DFT results

ScTi2Co3 (P4/mmm) by GGA-PBEsol -> average volume per atom 13.3 A^3/atom